## Cu (111), bare, reaction HfCp(NMe2)3 → Hf(C5H5)(NMe2)2* + NMe2* (HfCp(NMe2)3 = (cyclopentadienyl)tris(dimethylamido)hafnium) at a full inhibitor layer of 1,3-dimethylimidazol-2-ylidene (bound by IMe → C5H7N2* + ½ H2; 3.4 per nm²), 1.48 nm² of surface per supercell
optB88-vdW//r2SCAN+rVV10 results
remark: not checked against measurements; a surface atom is drawn up, over an unknown barrier; from a constrained structure, not a true saddle
transition-state energy referenced to the reactants at infinite separation: 2.13 eV
activation barrier relative to the adsorbed state: 3.15 eV
shift of the transition-state energy by the inhibitor, inhibited less uninhibited surface, each at its best site: 2.52 eV

## added oxygen atom in amorphous W2N, in one cell, at the highest saddle of the easiest endless path, with nearby atoms W 1.92, W 1.94, W 2.19, W 2.23 Å away, without zero-point energy
r2SCAN meta-GGA results
remark: not checked against measurements; a cell of the glass isn't fully settled; for H in metallic glasses such barriers are mostly above the measured ones; a learned potential made the glass
permeation activation energy E_P per atom relative to O2 gas in its triplet state: 0.01 eV
E_a,diff: 3.51 eV

## a-In–Ga–Zn–O with cation ratio In:Ga:Zn = 2:1:1, O atom (bonded to 2 In and 1 Zn at 1.83 to 2.17 Å), quenched structure 1, no defects
HSE06 on r2SCAN geometries results
remark: such values missed their lab check; a learned potential made the glass
C_Q(¹⁷O): 4.94 MHz

## Ta at the Cu(111)/3C-SiC(111) coincidence interface with Si-terminated SiC, Γ = 1/0.72 atoms/nm², 13:9 interface supercell, twisted by 13.9°, SiC lattice strained -1.4% and -1.4%
r2SCAN meta-GGA results
remark: this method missed its lab check; an idealized interface, with no sites tried inside the SiC; the conductor would break within itself first
Rice-Wang change in work of separation per solute atom, solute on the Cu fracture surface (negative if embrittling): 0.79 eV
change in ideal work of separation per area, solute remaining on the Cu surface: 0.18 J m-2

## rock salt ZnO with Cd on 33.3% of the cation sites, stress-free, one quasi-random Zn32Cd16O48 cell
DFT-LDA results
remark: not checked against measurements
unit-cell dimension a: 4.375 Å

## aqueous half-reaction [MoO(OH)4]⁻ + H2O + H⁺ + e⁻ ⇌ [Mo(OH)5(H2O)]⁻
ωB97M-V/SMD//B3LYP-D4 with no outer waters results
remark: this method missed its lab check; the method's mean absolute error on like measurements is 0.49 V
standard reduction potential vs. SHE: -0.77 V

## the gas-phase dissociation HfBr(NMe2)2⁺ → HfBr(NMe2) + NMe2⁺
ωB97M-V//ωB97X-D3(BJ) results
remark: not checked against measurements; the spin-orbit correction may lower a closed shell slightly too much; a ground state's spin is unsure; the ion is taken intact, though it has a lower isomer
E_diss at 0 K: 6.69 eV

## gas-phase dissociation SeCl(SMe) → Se(SMe) + Cl
CCSD(T)//ωB97X-D3(BJ) results
remark: not checked against measurements
dissociation energy at 0 K: 2.33 eV

## β-Si3N4 (P63/m), Ge on Si's site next to interstitial H, charge 0, spin 1/2, about Cs symmetry
DD-PBE0 on HSE06 geometries results
remark: this charge is never the stable one
total germanium spin population: 0.52 electrons
total hydrogen spin population: 0.00 electrons
total nitrogen spin population: 0.46 electrons
total silicon spin population: 0.02 electrons

## polar orthorhombic (Pca21) Hf0.5Zr0.5O2, Hf16Zr16O64 SQS (one configuration), (111) film strained biaxially by 0%, collective polarization reversal, o-t-o path
r2SCAN+rVV10 results
remark: not checked against measurements
ferroelectric switching barrier: 62.6 meV per formula unit
spontaneous polarization P_s (half the switched charge along c): 53.8 μC/cm²
spontaneous polarization along the film normal: 31.4 μC/cm²

## gas-phase reaction Al(acac)Cl2 → Al(CH3C(O)CHC(CH2)O)Cl2 + H, acac: acetylacetonate
rev-vdW-DF2//PBE0-D3(BJ) results
remark: not checked against measurements
ΔH_298K of reaction: 380.7 kJ/mol

## polar orthorhombic (Pca21) Hf0.75Zr0.25O2 with uncompensated vacancies on 4.69% of the O sites, stress-free, one quasi-random Hf24Zr8O61 cell
r2SCAN+rVV10 results
remark: not checked against measurements
mean static k value at fixed strain: 22.8
mean electronic dielectric constant: 5.52
static dielectric constant along the long a axis at fixed strain: 19.8
ε_22^S (static): 24.3
low-frequency dielectric constant along [001], the polar axis, at constant strain: 24.3

## vitreous ZrO2, reaction Zr-O + H2 → Zr-H + H-O of one molecule with one Zr-O bond, lowest-lying among such bonds considered
r2SCAN on r2SCAN+rVV10 geometries results
remark: barely checked against measurements; a learned potential made the glass; probably about 0.2 eV too low, to judge by coupled cluster on molecules; the search is unsure in glasses with a metal; the attacked bond doesn't fully break; a higher saddle may lie on the way
relative TS energy ΔE_TS (w.r.t. the gas-phase reactant and guest-free glass): 0.99 eV

## N2H4* → 2 NH2* on O-precovered Mo(110) (8.0 O/nm²), 1.12 nm² cell
harmonic transition-state theory on rev-vdW-DF2 results
remark: this method missed its lab check on clean surfaces' barriers
log10(k_1/s⁻¹), forward step, T = 200 °C: 7.6
log10(k_1/s⁻¹), forward step, T = 300 °C: 8.5
log10(k_1/s⁻¹), forward step, T = 400 °C: 9.2
log10(k_rev/s⁻¹) at 300 °C, per site at unit coverages: -11.1

## (2×2)-O/Ru(0001) (0.25 ML, hcp hollow), C atom (bonded to 2 C and S) of intact adsorbed PhSH, areal coverage of 0.99 per square nanometer
r2SCAN on r2SCAN+rVV10 geometries results
remark: at best metastable, as a reacted form is lower
ground-state QTAIM charge of C: -0.27 e
Bader charge of C with the core hole (hole charge included): -1.25 e
ΔN_Bader of the adsorbate (core-hole state minus ground state, overestimates charge transfer): 0.63

## gas-phase reaction SbMe2(hmds) → SbMe2 + hmds, hmds: bis(trimethylsilyl)amido
a collision-limit estimate on PBE0-D3(BJ) results
remark: not checked against measurements
log10(k∞,max/s⁻¹) at 200 °C: -9.6
log10(k∞,max/s⁻¹) at 300 °C: -4.3
log10(k∞,max/s⁻¹) at 400 °C: -0.6

## amorphous form of AlF3, ligand transfer F* + Al(CH3)3 → CH3* + AlF(CH3)2, which hands CH3 to a top Al atom (originally bonded to 5 F), periodic surface cell, 1.39 nm² in area
r2SCAN+rVV10 results
remark: this method missed its lab check on barriers; a higher saddle may lie on the way; one site of one small amorphous model
E_a from the adsorbed state: 0.16 eV
energy of the TS referenced to the separated reactants: -0.72 eV
reverse activation energy from the adsorbed products: 0.79 eV
largest cumulative energy rise from any state to a later one on the reaction and desorption pathway: 1.30 eV

## otherwise hydrogen-terminated 4H-SiC(000-1) surface with steps one bilayer high, reaction SiH4(g) → SiH3* + H* (dissociative adsorption; SiH3 goes to the C atom and H to the Si atom) at an atom of a step's edge and a top atom bonded to it (bare Si and bare C), slab model with a 2.62 nm² lateral cell
transition-state theory on rev-vdW-DF2//r2SCAN+rVV10 results
remark: r2SCAN+rVV10 missed its lab check on barriers
log10 r (r in s⁻¹ per free site), from the gas phase at 1 Torr and 1100 °C: 2.6
log10 r (r in s⁻¹ per free site), from the gas phase at 1 Torr and 1350 °C: 2.7
log10 r (r in s⁻¹ per free site), from the gas phase at 1 Torr and 1600 °C: 2.8

## low-density a-InGaZnO4 (ρ = 5.53 g/cm³), Ga atom (bonded to 4 O at 1.81 to 1.93 Å), quenched structure 7, no defects
HSE06 on r2SCAN geometries results
remark: such values missed their lab check; a learned potential made the glass
⁷¹Ga quadrupole coupling C_Q (eQV_zz/h): 20.2 MHz

## W (110), bare, reaction Hf(NMe2)4 → C8H23HfN4* + H* (by C-H scission; Hf(NMe2)4 = tetrakis(dimethylamido)hafnium) at a full inhibitor layer of hexamethyldisilazane (bound by SiMe3(NHSiMe3) → Si2C6H18N* + ½ H2; 2.0 per nm²), less one molecule per cell,, 1.48 nm² supercell, gas pressure 10 Pa
transition-state theory on r2SCAN+rVV10 results
remark: not checked against measurements; assumes that the H is carried off; other bonds change too; with estimated vibrations
log10 of the site-normalized net reaction rate in s⁻¹ at 150 °C, with competing channels neglected: 4.1
log10 of the site-normalized net reaction rate in s⁻¹ at 250 °C, with competing channels neglected: 4.1
log10 of the site-normalized net reaction rate in s⁻¹ at 350 °C, with competing channels neglected: 3.9

## SiF3I adsorbed on Si-terminated C49-TiSi2(021) (axes a < c < b)
rev-vdW-DF2 results
remark: this method missed its lab check
E_ad (negative = bound): -0.30 eV
formation energy referenced to gas-phase HF, SiH4, HI and H2: -4.73 eV

## tetragonal (P42/nmc) phase of ZrO2 doped with Ga on 6.25% of cation sites, with 1.56% of the O sites vacant for charge compensation, 0 GPa, Zr30Ga2O63 quasirandom supercell, single configuration
r2SCAN+rVV10 results
remark: not checked against measurements
minimum pseudocubic lattice parameter: 5.070 Å
intermediate pseudocubic lattice constant: 5.071 Å
pseudocubic long-axis length: 5.189 Å

## bare (0001) surface of α-Al2O3, Ga atom (bonded to 3 C, and to O of the surface) of intact adsorbed GaEt3, areal coverage of 0.73 per square nanometer
PBEsol ΔSCF on r2SCAN+rVV10 geometries results
remark: its lab check passed, but had no case like this; its calibration, in a metal, may not carry over; at best metastable, as a reacted form is lower
Ga 2p3/2 XPS peak position on a binding-energy scale zeroed at the adsorbate-free surface's vacuum level and calibrated with one measured line: 1122.16 eV

## Pt(CO)2⁻ + C2H4 channel of dissociative attachment to Pt(C2H4)(CO)2 in the gas phase
B2GP-PLYP-D3(BJ)//ωB97X-D3(BJ) results
remark: not checked against measurements
thermochemical onset at 0 K: 0.27 eV